Relaxed structures from a DFT study of the ligand transfer F* + NbCl5 → Cl* + NbFCl4, which hands Cl to a top Zr atom (originally bonded to 5 F and 3 O) on fluorinated monoclinic ZrO2(-111), with 18.0 F per nm²

They can include metastable forms and reference structures, such as a clean host or a free molecule. Learned potentials proposed many of the starting structures, and made any amorphous part.

A slab (Cl5F48NbO48Zr36), relaxed in r2SCAN+rVV10 with the first 48 atoms held:
138
Lattice="11.9703 0 0 -4.9808 11.1149 0 0 0 27.5" pbc="T T F"
F 9.416 1.998 6.005
F 3.769 5.708 6.004
F -1.879 9.416 6
F 6.556 1.361 6.582
F 0.907 5.067 6.582
F 7.224 8.771 6.582
F 2.499 2.951 6.812
F 8.819 6.657 6.812
F 3.168 10.36 6.813
F -0.054 2.424 6.918
F 6.268 6.127 6.92
F 0.618 9.832 6.919
F 1.662 0.015 7.116
F 7.983 3.722 7.116
F 2.332 7.427 7.116
F 10.669 0.321 7.457
F 5.018 4.027 7.456
F -0.633 7.733 7.457
Zr 9.733 2.516 7.792
Zr 4.082 6.221 7.793
Zr -1.568 9.925 7.79
O 4.276 0.652 7.855
O -1.375 4.358 7.854
O 4.945 8.062 7.856
Zr 6.382 0.217 8.083
Zr 0.73 3.923 8.081
Zr 7.05 7.628 8.082
Zr 3.832 2.529 8.253
Zr -1.818 6.235 8.253
Zr 4.502 9.94 8.254
F 8.421 0.907 8.529
F 2.77 4.612 8.528
F -2.88 8.319 8.529
Zr 0.496 0.382 8.725
Zr 6.815 4.087 8.724
Zr 1.165 7.793 8.724
F 1.828 2.098 8.913
F 8.149 5.802 8.914
F 2.499 9.507 8.915
O 5.924 2.207 8.965
O 0.273 5.912 8.964
O 6.593 9.617 8.966
O -0.662 2.122 9.224
O 5.658 5.827 9.225
O 0.008 9.533 9.225
O 8.57 3.279 9.473
O 2.92 6.984 9.473
O -2.73 10.69 9.473
O 3.851 2.96 10.201
O -1.799 6.675 10.198
O 4.521 10.374 10.202
O 6.659 0.243 10.52
O 1.008 3.945 10.511
O 7.323 7.653 10.511
O 0.224 0.29 10.839
O 6.544 3.991 10.839
O 0.892 7.697 10.839
Zr 5.56 2.02 11.128
Zr -0.094 5.726 11.125
Zr 6.227 9.428 11.126
O 4.253 0.462 11.315
Zr -0.286 2.363 11.329
O -1.399 4.166 11.288
Zr 6.034 6.067 11.338
O 4.921 7.87 11.316
Zr 0.386 9.771 11.34
Zr 8.609 3.544 11.54
Zr 2.955 7.243 11.544
Zr -2.694 10.95 11.546
O 9.722 1.737 11.563
O 4.068 5.439 11.561
O -1.581 9.147 11.565
Zr -2.882 7.59 11.749
Zr 8.421 0.176 11.757
Zr 2.769 3.882 11.751
O 1.772 1.908 12.042
O 8.092 5.618 12.028
O 2.448 9.312 12.036
O 7.328 1.96 12.378
O 1.667 5.66 12.366
O -3.982 9.37 12.367
O 4.485 2.942 12.686
O -1.18 6.636 12.683
O 5.144 10.338 12.69
O -0.259 2.643 13.401
O 6.061 6.311 13.408
O 0.41 10.016 13.407
O 9.037 3.836 13.636
O 2.67 0.092 13.658
O 3.332 7.48 13.66
O 2.402 3.69 13.902
O -3.254 7.399 13.902
O 3.056 11.083 13.903
F 0.176 0.11 13.962
F 6.526 3.792 13.977
F 0.845 7.5 13.961
Zr 1.515 1.818 14.15
Zr 7.834 5.531 14.145
Zr 2.174 9.214 14.15
F 5.545 1.265 14.345
F 6.22 8.674 14.348
F -0.103 4.981 14.356
Zr 4.505 3.361 14.63
Zr -1.158 7.065 14.63
Zr 5.164 10.76 14.63
Zr 7.584 1.94 14.808
Zr 1.946 5.676 14.798
Zr -3.714 9.379 14.815
O 9.696 1.541 14.907
O 4.054 5.234 15.022
O -1.607 8.944 15.021
Zr -1.42 3.368 15.056
Zr 4.906 7.079 15.109
Zr -0.747 10.784 15.104
F 3.298 1.883 15.432
F -2.353 5.584 15.446
F 3.968 9.275 15.43
F 0.304 2.175 15.739
F 6.665 5.873 15.76
F 1.003 9.569 15.76
F 8.451 3.425 15.947
F 2.751 7.156 15.975
F 6.535 10.327 16.047
F -2.901 10.874 15.971
F 5.866 2.914 16.057
F 0.197 6.645 16.057
F 7.429 0.773 16.284
F 1.778 4.519 16.287
F 8.097 8.211 16.295
F 4.578 0.212 16.876
F -0.971 4.012 16.876
F 5.238 7.609 16.886
Cl 10.008 1.524 18.167
Cl 1.045 2.571 18.765
Cl 8.824 4.496 18.886
Nb -1.054 3.502 19.116
Cl -0.085 5.589 19.253
Cl -1.243 2.978 21.292

A slab (Cl5F48NbO48Zr36), relaxed in r2SCAN+rVV10 with the first 48 atoms held:
138
Lattice="11.9703 0 0 -4.9808 11.1149 0 0 0 27.5" pbc="T T F"
F 9.416 1.998 6.005
F 3.769 5.708 6.004
F -1.879 9.416 6
F 6.556 1.361 6.582
F 0.907 5.067 6.582
F 7.224 8.771 6.582
F 2.499 2.951 6.812
F 8.819 6.657 6.812
F 3.168 10.36 6.813
F -0.054 2.424 6.918
F 6.268 6.127 6.92
F 0.618 9.832 6.919
F 1.662 0.015 7.116
F 7.983 3.722 7.116
F 2.332 7.427 7.116
F 10.669 0.321 7.457
F 5.018 4.027 7.456
F -0.633 7.733 7.457
Zr 9.733 2.516 7.792
Zr 4.082 6.221 7.793
Zr -1.568 9.925 7.79
O 4.276 0.652 7.855
O -1.375 4.358 7.854
O 4.945 8.062 7.856
Zr 6.382 0.217 8.083
Zr 0.73 3.923 8.081
Zr 7.05 7.628 8.082
Zr 3.832 2.529 8.253
Zr -1.818 6.235 8.253
Zr 4.502 9.94 8.254
F 8.421 0.907 8.529
F 2.77 4.612 8.528
F -2.88 8.319 8.529
Zr 0.496 0.382 8.725
Zr 6.815 4.087 8.724
Zr 1.165 7.793 8.724
F 1.828 2.098 8.913
F 8.149 5.802 8.914
F 2.499 9.507 8.915
O 5.924 2.207 8.965
O 0.273 5.912 8.964
O 6.593 9.617 8.966
O -0.662 2.122 9.224
O 5.658 5.827 9.225
O 0.008 9.533 9.225
O 8.57 3.279 9.473
O 2.92 6.984 9.473
O -2.73 10.69 9.473
O 3.843 2.988 10.215
O -1.806 6.661 10.188
O 4.526 10.387 10.208
O 6.649 0.284 10.527
O 1.004 3.903 10.513
O 7.344 7.637 10.511
O 0.221 0.28 10.842
O 6.551 3.99 10.844
O 0.893 7.723 10.827
Zr -0.055 5.726 11.106
Zr 6.223 9.413 11.143
Zr 5.505 2.045 11.159
O 4.225 0.467 11.27
Zr -0.275 2.357 11.326
O -1.382 4.164 11.324
Zr 6.054 6.054 11.346
O 4.943 7.862 11.261
Zr 0.381 9.79 11.325
Zr 8.631 3.56 11.511
Zr 2.961 7.247 11.55
Zr -2.7 10.927 11.533
O 9.727 1.738 11.579
O 4.11 5.433 11.581
O -1.579 9.142 11.567
Zr 8.424 0.169 11.745
Zr 2.778 3.9 11.803
Zr -2.876 7.559 11.751
O 2.422 9.37 11.999
O 1.756 1.888 12.073
O 8.139 5.575 12.08
O 1.712 5.677 12.221
O 7.323 1.98 12.398
O -3.977 9.321 12.378
O -1.142 6.684 12.622
O 5.114 10.334 12.723
O 4.398 2.869 12.756
O 6.135 6.339 13.398
O 0.448 10.157 13.4
O -0.249 2.64 13.451
O 2.68 0.009 13.635
O 3.467 7.72 13.558
O 9.017 3.683 13.663
F 0.17 0.075 13.875
O 8.064 0.045 13.977
O 2.264 3.649 14.028
F 6.4 3.821 13.969
O -3.182 7.331 13.953
F 0.884 7.583 13.956
F -0.005 5.107 14.134
Zr 2.204 9.248 14.118
Zr 1.543 1.702 14.159
Zr 7.829 5.476 14.233
F 6.254 8.681 14.342
F 5.682 1.411 14.625
Zr 7.728 2.109 14.55
Zr -1.081 7.07 14.554
O 3.938 5.355 14.69
Zr 5.193 10.792 14.678
Zr 4.397 3.443 14.765
Zr -3.659 9.338 14.786
O 9.71 1.607 14.987
Zr 4.867 7.121 14.994
O -1.518 8.945 15.004
Zr -1.224 3.365 15.066
Zr -0.697 10.805 15.092
Zr 1.835 5.342 15.315
F 3.309 1.765 15.383
F -2.139 5.444 15.397
F 3.984 9.281 15.417
F 0.262 1.856 15.741
F 8.003 3.814 15.767
F 6.633 5.995 15.761
F 1.108 9.697 15.774
F 2.664 7.096 15.909
F -2.877 10.852 15.942
F 6.669 10.281 15.99
F 0.213 6.624 16.106
F 0.356 4.18 16.242
F 8.202 8.202 16.308
F 5.447 3.324 16.355
F 7.517 1.452 16.539
F 2.814 4.156 16.536
F 5.055 7.52 16.85
F 4.538 0.144 16.921
Cl 10.128 3.054 17.611
Cl 4.568 10.941 17.726
Nb 8.203 1.58 18.549
Cl 7.119 3.559 18.758
Cl 6.508 0.243 19.171
Cl 9.287 1.625 20.531

A slab (Cl5F48NbO48Zr36), relaxed in r2SCAN+rVV10 with the first 48 atoms held:
138
Lattice="11.9703 0 0 -4.9808 11.1149 0 0 0 27.5" pbc="T T F"
F 9.416 1.998 6.005
F 3.769 5.708 6.004
F -1.879 9.416 6
F 6.556 1.361 6.582
F 0.907 5.067 6.582
F 7.224 8.771 6.582
F 2.499 2.951 6.812
F 8.819 6.657 6.812
F 3.168 10.36 6.813
F -0.054 2.424 6.918
F 6.268 6.127 6.92
F 0.618 9.832 6.919
F 1.662 0.015 7.116
F 7.983 3.722 7.116
F 2.332 7.427 7.116
F 10.669 0.321 7.457
F 5.018 4.027 7.456
F -0.633 7.733 7.457
Zr 9.733 2.516 7.792
Zr 4.082 6.221 7.793
Zr -1.568 9.925 7.79
O 4.276 0.652 7.855
O -1.375 4.358 7.854
O 4.945 8.062 7.856
Zr 6.382 0.217 8.083
Zr 0.73 3.923 8.081
Zr 7.05 7.628 8.082
Zr 3.832 2.529 8.253
Zr -1.818 6.235 8.253
Zr 4.502 9.94 8.254
F 8.421 0.907 8.529
F 2.77 4.612 8.528
F -2.88 8.319 8.529
Zr 0.496 0.382 8.725
Zr 6.815 4.087 8.724
Zr 1.165 7.793 8.724
F 1.828 2.098 8.913
F 8.149 5.802 8.914
F 2.499 9.507 8.915
O 5.924 2.207 8.965
O 0.273 5.912 8.964
O 6.593 9.617 8.966
O -0.662 2.122 9.224
O 5.658 5.827 9.225
O 0.008 9.533 9.225
O 8.57 3.279 9.473
O 2.92 6.984 9.473
O -2.73 10.69 9.473
O 3.853 2.961 10.2
O -1.797 6.671 10.192
O 4.523 10.379 10.215
O 6.668 0.25 10.544
O 1.009 3.945 10.513
O 7.322 7.655 10.518
O 0.222 0.29 10.844
O 6.549 3.992 10.839
O 0.893 7.701 10.838
Zr -0.086 5.72 11.121
Zr 5.547 2.031 11.15
Zr 6.216 9.44 11.158
O 4.243 0.468 11.309
Zr -0.281 2.368 11.334
O -1.409 4.17 11.284
Zr 6.031 6.07 11.319
O 4.921 7.87 11.312
Zr 0.393 9.787 11.344
Zr 8.613 3.547 11.532
O 4.067 5.444 11.532
Zr 2.951 7.24 11.531
Zr -2.692 10.951 11.544
O 9.722 1.738 11.579
O -1.568 9.15 11.575
Zr -2.87 7.585 11.733
Zr 8.447 0.162 11.785
Zr 2.794 3.879 11.759
O 1.786 1.908 12.027
O 8.078 5.613 12.04
O 2.458 9.309 12.036
O 7.324 1.967 12.406
O 1.668 5.656 12.368
O -3.968 9.367 12.368
O 4.505 2.962 12.697
O -1.173 6.617 12.667
O 5.13 10.304 12.748
O -0.244 2.7 13.385
O 6.025 6.291 13.406
O 0.474 10.14 13.395
O 3.324 7.434 13.625
O 2.617 0.066 13.687
O 8.952 3.8 13.657
F 0.146 0.161 13.879
O 2.395 3.705 13.905
O -3.243 7.381 13.859
F 0.836 7.542 13.927
O 3.087 11.091 13.96
Zr 1.487 1.837 14.118
Zr 7.807 5.541 14.144
Zr 2.18 9.231 14.128
F 6.488 3.785 14.221
F -0.107 5.006 14.363
F 6.295 8.638 14.386
F 5.524 1.399 14.466
Zr -1.163 7.057 14.615
Zr 7.695 1.974 14.667
Zr 4.423 3.372 14.723
Zr -3.594 9.391 14.725
Zr 1.943 5.711 14.754
O -1.483 8.96 14.844
Zr 5.247 10.766 14.755
O 9.762 1.55 14.896
O 4.035 5.299 14.997
Zr 4.892 7.1 15.049
Zr -1.407 3.415 15.117
Zr -0.7 10.832 15.149
F 4.028 9.156 15.267
F 3.209 1.84 15.44
F -2.374 5.57 15.428
F 0.312 2.15 15.744
F 6.651 6.039 15.775
F 1.044 9.612 15.756
F 2.749 7.196 15.936
F 8.474 3.402 15.982
F 0.212 6.68 16.041
F 6.863 10.301 15.95
F -2.689 10.721 16.053
F -3.596 8.155 16.207
F 7.242 1.083 16.263
F 1.799 4.552 16.26
F 5.358 3.213 16.39
F 4.647 0.226 16.924
F -1.025 3.942 16.886
F 5.182 7.788 16.957
Cl 4.605 10.901 17.441
Cl 2.614 8.587 18.488
Cl 7.12 9.244 18.777
Nb 4.866 8.84 18.909
Cl 5.101 6.746 19.759
Cl 4.574 9.997 20.816

A slab (Cl5F48NbO48Zr36), relaxed in r2SCAN+rVV10 with the first 48 atoms held:
138
Lattice="11.9703 0 0 -4.9808 11.1149 0 0 0 27.5" pbc="T T F"
F 9.416 1.998 6.005
F 3.769 5.708 6.004
F -1.879 9.416 6
F 6.556 1.361 6.582
F 0.907 5.067 6.582
F 7.224 8.771 6.582
F 2.499 2.951 6.812
F 8.819 6.657 6.812
F 3.168 10.36 6.813
F -0.054 2.424 6.918
F 6.268 6.127 6.92
F 0.618 9.832 6.919
F 1.662 0.015 7.116
F 7.983 3.722 7.116
F 2.332 7.427 7.116
F 10.669 0.321 7.457
F 5.018 4.027 7.456
F -0.633 7.733 7.457
Zr 9.733 2.516 7.792
Zr 4.082 6.221 7.793
Zr -1.568 9.925 7.79
O 4.276 0.652 7.855
O -1.375 4.358 7.854
O 4.945 8.062 7.856
Zr 6.382 0.217 8.083
Zr 0.73 3.923 8.081
Zr 7.05 7.628 8.082
Zr 3.832 2.529 8.253
Zr -1.818 6.235 8.253
Zr 4.502 9.94 8.254
F 8.421 0.907 8.529
F 2.77 4.612 8.528
F -2.88 8.319 8.529
Zr 0.496 0.382 8.725
Zr 6.815 4.087 8.724
Zr 1.165 7.793 8.724
F 1.828 2.098 8.913
F 8.149 5.802 8.914
F 2.499 9.507 8.915
O 5.924 2.207 8.965
O 0.273 5.912 8.964
O 6.593 9.617 8.966
O -0.662 2.122 9.224
O 5.658 5.827 9.225
O 0.008 9.533 9.225
O 8.57 3.279 9.473
O 2.92 6.984 9.473
O -2.73 10.69 9.473
O 3.851 2.96 10.201
O -1.798 6.675 10.197
O 4.521 10.374 10.202
O 6.659 0.242 10.52
O 1.008 3.945 10.511
O 7.323 7.653 10.511
O 0.224 0.289 10.839
O 6.544 3.991 10.839
O 0.892 7.698 10.839
Zr 5.56 2.02 11.128
Zr -0.094 5.725 11.125
Zr 6.227 9.428 11.126
O 4.253 0.462 11.315
Zr -0.286 2.363 11.329
O -1.399 4.166 11.288
Zr 6.034 6.066 11.337
O 4.921 7.87 11.315
Zr 0.386 9.771 11.34
Zr 8.609 3.543 11.54
Zr 2.955 7.244 11.544
Zr -2.694 10.95 11.546
O 9.722 1.736 11.563
O 4.068 5.439 11.561
O -1.581 9.147 11.565
Zr -2.883 7.589 11.748
Zr 8.42 0.176 11.758
Zr 2.769 3.883 11.751
O 1.772 1.909 12.041
O 8.093 5.617 12.027
O 2.447 9.312 12.037
O 7.328 1.959 12.378
O 1.667 5.66 12.367
O -3.982 9.37 12.367
O 4.485 2.942 12.687
O -1.18 6.635 12.682
O 5.144 10.337 12.69
O -0.259 2.644 13.4
O 6.061 6.31 13.407
O 0.41 10.017 13.408
O 9.035 3.834 13.639
O 2.669 0.092 13.658
O 3.333 7.481 13.659
O 2.402 3.691 13.902
O -3.254 7.398 13.902
O 3.055 11.082 13.905
F 0.176 0.109 13.963
F 6.526 3.793 13.978
F 0.844 7.499 13.96
Zr 1.514 1.818 14.148
Zr 7.835 5.531 14.144
Zr 2.174 9.213 14.152
F 5.545 1.267 14.346
F 6.221 8.674 14.347
F -0.103 4.979 14.356
Zr 4.505 3.361 14.631
Zr -1.159 7.066 14.628
Zr 5.164 10.76 14.631
Zr 7.586 1.942 14.808
Zr 1.944 5.675 14.8
Zr -3.713 9.379 14.814
O 9.695 1.542 14.904
O 4.053 5.235 15.025
O -1.607 8.945 15.02
Zr -1.419 3.368 15.06
Zr 4.905 7.08 15.106
Zr -0.748 10.785 15.104
F 3.297 1.883 15.432
F -2.351 5.582 15.445
F 3.969 9.273 15.43
F 0.301 2.17 15.737
F 6.666 5.873 15.759
F 1.002 9.569 15.761
F 8.454 3.424 15.954
F 2.745 7.161 15.972
F 6.534 10.326 16.048
F -2.901 10.873 15.972
F 5.866 2.916 16.058
F 0.194 6.644 16.057
F 7.429 0.774 16.284
F 1.776 4.517 16.287
F 8.098 8.21 16.294
F 4.578 0.212 16.876
F -0.961 4.01 16.878
F 5.237 7.607 16.884
Cl 9.998 1.517 18.149
Cl 1.063 2.502 18.728
Cl 8.878 4.495 18.924
Nb -1.016 3.464 19.118
Cl -0.003 5.527 19.285
Cl -1.192 2.905 21.286

A slab (Cl5F48NbO48Zr36), relaxed in r2SCAN+rVV10 with the first 48 atoms held:
138
Lattice="11.9703 0 0 -4.9808 11.1149 0 0 0 27.5" pbc="T T F"
F 9.416 1.998 6.005
F 3.769 5.708 6.004
F -1.879 9.416 6
F 6.556 1.361 6.582
F 0.907 5.067 6.582
F 7.224 8.771 6.582
F 2.499 2.951 6.812
F 8.819 6.657 6.812
F 3.168 10.36 6.813
F -0.054 2.424 6.918
F 6.268 6.127 6.92
F 0.618 9.832 6.919
F 1.662 0.015 7.116
F 7.983 3.722 7.116
F 2.332 7.427 7.116
F 10.669 0.321 7.457
F 5.018 4.027 7.456
F -0.633 7.733 7.457
Zr 9.733 2.516 7.792
Zr 4.082 6.221 7.793
Zr -1.568 9.925 7.79
O 4.276 0.652 7.855
O -1.375 4.358 7.854
O 4.945 8.062 7.856
Zr 6.382 0.217 8.083
Zr 0.73 3.923 8.081
Zr 7.05 7.628 8.082
Zr 3.832 2.529 8.253
Zr -1.818 6.235 8.253
Zr 4.502 9.94 8.254
F 8.421 0.907 8.529
F 2.77 4.612 8.528
F -2.88 8.319 8.529
Zr 0.496 0.382 8.725
Zr 6.815 4.087 8.724
Zr 1.165 7.793 8.724
F 1.828 2.098 8.913
F 8.149 5.802 8.914
F 2.499 9.507 8.915
O 5.924 2.207 8.965
O 0.273 5.912 8.964
O 6.593 9.617 8.966
O -0.662 2.122 9.224
O 5.658 5.827 9.225
O 0.008 9.533 9.225
O 8.57 3.279 9.473
O 2.92 6.984 9.473
O -2.73 10.69 9.473
O 3.848 2.964 10.219
O -1.796 6.668 10.204
O 4.528 10.38 10.19
O 6.65 0.25 10.516
O 1.024 3.958 10.546
O 7.33 7.653 10.517
O 0.229 0.294 10.842
O 6.538 3.994 10.842
O 0.897 7.687 10.844
Zr 6.236 9.429 11.122
Zr 5.546 2.028 11.157
Zr -0.108 5.732 11.152
O 4.256 0.461 11.328
Zr -0.273 2.374 11.346
O -1.405 4.169 11.285
Zr 6.039 6.071 11.332
O 4.914 7.874 11.289
Zr 0.385 9.77 11.326
Zr 8.608 3.543 11.537
Zr 2.965 7.246 11.522
O -1.583 9.145 11.541
Zr -2.695 10.949 11.544
O 9.734 1.74 11.578
O 4.066 5.437 11.566
Zr 8.427 0.178 11.729
Zr 2.789 3.862 11.794
Zr -2.86 7.583 11.766
O 8.098 5.614 12.021
O 2.449 9.313 12.015
O 1.791 1.907 12.057
O 7.328 1.963 12.367
O 1.673 5.656 12.43
O -3.981 9.368 12.373
O -1.149 6.637 12.715
O 5.138 10.326 12.661
O 4.457 2.92 12.758
O -0.2 2.735 13.39
O 6.08 6.384 13.385
O 0.389 9.949 13.394
O 2.649 0.053 13.639
O 8.968 3.799 13.642
O 3.285 7.467 13.639
F 0.141 0.144 13.917
F 6.483 3.835 13.948
O -3.261 7.405 13.907
O 3.065 11.082 13.858
O 2.4 3.681 14.02
Zr 7.819 5.534 14.123
Zr 2.159 9.227 14.125
Zr 1.517 1.797 14.165
F 0.834 7.47 14.203
F 5.592 1.209 14.322
F 6.212 8.712 14.331
F -0.056 5.094 14.556
Zr 5.141 10.774 14.603
Zr 7.647 1.955 14.745
Zr 2.057 5.699 14.655
Zr -1.224 7.104 14.729
Zr 4.552 3.364 14.75
O 4.093 5.278 14.845
Zr -3.721 9.434 14.763
O 9.759 1.559 14.869
O -1.653 9.015 15.012
Zr -1.408 3.418 15.083
Zr 4.931 7.126 15.096
Zr -0.742 10.807 15.1
F 3.358 1.795 15.376
F -2.414 5.552 15.428
F 3.962 9.26 15.394
F 0.313 2.196 15.729
F 6.626 5.85 15.74
F 1.043 9.677 15.753
F 2.802 7.148 15.938
F -3.013 10.984 15.916
F 6.082 2.778 15.989
F 8.487 3.389 15.972
F 6.484 10.375 16.038
F 7.642 0.739 16.229
F 8.086 8.266 16.259
F -0.282 6.935 16.395
F 1.689 4.876 16.46
F 4.474 0.126 16.921
F -1.101 3.866 16.892
F 5.313 7.662 16.859
Cl 4.19 3.887 17.516
Cl 1.49 2.354 18.351
Nb 2.155 4.527 18.758
Cl 3.065 6.639 18.789
Cl 0.074 5.303 19.145
Cl 2.864 4.042 20.836

A slab (Cl5F48NbO48Zr36), relaxed in r2SCAN+rVV10 with the first 48 atoms held:
138
Lattice="11.9703 0 0 -4.9808 11.1149 0 0 0 27.5" pbc="T T F"
F 9.416 1.998 6.005
F 3.769 5.708 6.004
F -1.879 9.416 6
F 6.556 1.361 6.582
F 0.907 5.067 6.582
F 7.224 8.771 6.582
F 2.499 2.951 6.812
F 8.819 6.657 6.812
F 3.168 10.36 6.813
F -0.054 2.424 6.918
F 6.268 6.127 6.92
F 0.618 9.832 6.919
F 1.662 0.015 7.116
F 7.983 3.722 7.116
F 2.332 7.427 7.116
F 10.669 0.321 7.457
F 5.018 4.027 7.456
F -0.633 7.733 7.457
Zr 9.733 2.516 7.792
Zr 4.082 6.221 7.793
Zr -1.568 9.925 7.79
O 4.276 0.652 7.855
O -1.375 4.358 7.854
O 4.945 8.062 7.856
Zr 6.382 0.217 8.083
Zr 0.73 3.923 8.081
Zr 7.05 7.628 8.082
Zr 3.832 2.529 8.253
Zr -1.818 6.235 8.253
Zr 4.502 9.94 8.254
F 8.421 0.907 8.529
F 2.77 4.612 8.528
F -2.88 8.319 8.529
Zr 0.496 0.382 8.725
Zr 6.815 4.087 8.724
Zr 1.165 7.793 8.724
F 1.828 2.098 8.913
F 8.149 5.802 8.914
F 2.499 9.507 8.915
O 5.924 2.207 8.965
O 0.273 5.912 8.964
O 6.593 9.617 8.966
O -0.662 2.122 9.224
O 5.658 5.827 9.225
O 0.008 9.533 9.225
O 8.57 3.279 9.473
O 2.92 6.984 9.473
O -2.73 10.69 9.473
O 3.852 2.967 10.192
O -1.797 6.675 10.216
O 4.526 10.371 10.195
O 6.656 0.237 10.502
O 0.999 3.957 10.519
O 7.337 7.654 10.538
O 0.226 0.285 10.839
O 6.544 3.997 10.836
O 0.892 7.7 10.843
Zr 5.559 2.016 11.118
Zr 6.233 9.429 11.132
Zr -0.109 5.738 11.159
O 4.245 0.463 11.283
Zr -0.287 2.367 11.324
O -1.402 4.166 11.313
Zr 6.042 6.075 11.339
O 4.917 7.877 11.31
Zr 0.385 9.775 11.333
O 9.722 1.734 11.546
Zr 8.602 3.532 11.532
Zr 2.958 7.248 11.543
Zr -2.692 10.957 11.542
O 4.076 5.446 11.567
O -1.575 9.15 11.578
Zr 8.426 0.177 11.737
Zr 2.776 3.882 11.735
Zr -2.856 7.583 11.797
O 1.757 1.914 12.034
O 8.113 5.6 12.037
O 2.453 9.32 12.029
O 7.316 1.95 12.352
O 1.679 5.667 12.374
O -3.971 9.372 12.395
O 4.483 2.92 12.667
O 5.152 10.354 12.674
O -1.191 6.613 12.757
O -0.282 2.624 13.408
O 6.1 6.378 13.392
O 0.43 10.099 13.39
O 2.673 0.13 13.647
O 8.978 3.714 13.641
O 3.299 7.483 13.683
O 8.058 0.006 13.89
O 2.414 3.681 13.86
F 6.505 3.814 13.938
F 0.817 7.578 13.889
F 0.18 0.116 13.99
O -3.253 7.393 13.954
Zr 1.503 1.839 14.148
Zr 7.832 5.527 14.121
Zr 2.171 9.251 14.128
F 5.559 1.297 14.363
F -0.04 4.949 14.388
F 6.193 8.733 14.357
Zr 4.504 3.348 14.615
Zr 5.149 10.774 14.632
Zr 2.035 5.689 14.731
Zr 7.612 1.986 14.767
Zr -1.094 7.08 14.758
Zr -3.701 9.391 14.758
O 4.143 5.243 14.888
O -1.595 8.971 14.935
O 9.727 1.551 15.02
Zr -1.418 3.39 15.052
Zr 4.942 7.105 15.136
Zr -0.747 10.815 15.085
F -2.304 5.461 15.283
F 3.288 1.881 15.439
F 3.936 9.289 15.43
F 6.681 5.879 15.75
F 0.989 9.554 15.742
F 0.325 2.284 15.775
F 5.88 2.964 16.046
F 8.451 3.435 15.968
F 0.523 6.611 15.953
F 2.942 7.052 16.037
F -2.902 10.866 15.956
F 6.435 10.439 16.102
F 1.989 4.457 16.208
F 7.451 0.824 16.265
F 7.953 8.323 16.271
F 4.578 0.2 16.872
F -1.094 4.101 16.942
F 5.328 7.66 16.895
Cl -1.674 7.184 17.505
Cl 8.292 4.871 18.497
Cl 0.836 5.519 18.814
Nb -1.422 5.117 18.918
Cl -1.188 2.987 19.694
Cl -1.718 6.2 20.867
